First-principles data

Task: estimate the band alignment in G0W0 (on r2SCAN's bands) result for the (211) B4 W1 Y1 surface (Pbam, orthorhombic) (remark: about 0.6 eV less on a face of like energy).
Answer: ionisation energy by G0W0 at the most stable face 4.73 eV and electron affinity by G0W0 4.34 eV